Computed values

A random solid solution of Mg$_{0.625}$Zn$_{0.375}$SiN$_{2}$ (Pna2$_{1}$, no. 33) was studied in r²SCAN, where its average magnesium–nitrogen nearest-neighbour (NN) separation equals 2.08 Å and its average zinc–nitrogen nearest-neighbour (NN) separation equals 2.06 Å.